Simulation summary

Nb3CrRu4 (Im-3m, no. 229) by DFT (PBEsol) -> elastic constant C44 115.4 GPa, largest spin moment on one atom 2.915 μB, Poisson's ratio (Hill average) 0.379, longitudinal speed of sound in a polycrystal 5.748 km/s, transverse speed of sound in a polycrystal 2.536 km/s, elastic Debye temperature 346.1 K
CdHgZn2S4 (I-4, no. 82) by PET-OMAD-S (machine-learned potential) -> elastic constant C44 34.61 GPa, Poisson's ratio (Hill average) 0.339, longitudinal speed of sound in a polycrystal 4.291 km/s, transverse speed of sound in a polycrystal 2.118 km/s, elastic Debye temperature 253.1 K
NaMg2InS4 (I-42m, no. 121) by DFT (PBEsol) -> elastic constant C44 22.08 GPa, highest zone-centre vibration of the computed cell 334.2 cm⁻¹, Poisson's ratio (Hill average) 0.372, longitudinal speed of sound in a polycrystal 4.904 km/s, transverse speed of sound in a polycrystal 2.212 km/s, elastic Debye temperature 256.2 K
Al5P2AsBi2 (I-4m2, no. 119) by PET-MAD-S 1.6 (machine-learned potential) -> elastic constant C44 45.11 GPa, Poisson's ratio (Hill average) 0.261, longitudinal speed of sound in a polycrystal 4.865 km/s, transverse speed of sound in a polycrystal 2.766 km/s, elastic Debye temperature 312.1 K